PET-OMat-S (machine-learned potential) predicts that Mo4GaGeC2 (P-6m2) has a V/N of 13.4 Å³ per atom.
DFT (PBEsol) gives InGa7Sb8 (F-43m) a V/N of 29.3 Å³ per atom.
HSE06 hybrid DFT gives SbFeO3 (Pm) (remark: not the ground state; doubtful) a conduction-band effective mass of 2.00 m₀.
DFT (PBEsol) gives WTiAl10 (P312) a formation energy of -0.17 eV/atom.
In the lab, WS2 (3R, R3m) at ambient pressure shows a = 3.16, c = 18.45 Å and a density of 7.73 g/cm³. r2SCAN+D3(BJ) predicts that 3R-WS2 (2 GPa) has a lattice parameter a of 3.157 angstrom, a cell length c of 18.04 angstrom, a ρ_calc of 7.935 g cm⁻³, an average nearest-neighbor distance ⟨dNN⟩ of 2.399 angstrom, a shortest bond length from S to its first coordination sphere of 2.399 angstrom and a longest S bond length in the first coordination shell of 2.400 angstrom.
MACE-MPA-0 (machine-learned potential) gives Hf3RuN4 (Cmmm) (remark: without LO-TO splitting) a highest Γ-point phonon frequency of 443 cm-1.
DFT (PBEsol) gives HgBe7S5Se3 (P3m1) a V/N of 16.3 Å³ per atom.
HSE06 hybrid DFT gives ZnSc4P4S (R3m) a calculated smallest direct gap of 2.117 eV.
r2SCAN meta-GGA gives Zr2VCrGe2 (Immm) (remark: doubtful) a DOS spin polarization near EF of 13.98 % and a maximum local spin moment of 2.810 μ_B.
DD-RSH-CAM gives MgCdSe2 (Pmc21) a calculated smallest direct gap of 3.195 eV.
r2SCAN meta-GGA predicts that V2MoCr (Fm-3m) (-0.75% [110] uniaxial strain) has a ρ_calc of 7.840 g cm⁻³, an average nearest-neighbor distance ⟨dNN⟩ of 2.569 angstrom, a shortest bond length from V to its first coordination sphere of 2.568 angstrom and a longest V bond length in the first coordination shell of 2.593 angstrom.
rVV10 predicts that BiSbTe3 (P2/m) has a V/N of 35.2 Å³ per atom.